First-principles data

r²SCAN run on Ba3Al10GeO20 in C2/m, (100) surface, ending in 2 O over Ba finished: O surface-atom displacement along the outward normal, referenced to the slab center = -0.39 Å
r2SCAN+U run on potassium nickel trichloride (KNiCl3) in P63cm, no. 185, (10-10) slab, Cl termination above KNiCl, from the bulk band edges finished: E_vac − E_CBM = 4.03 eV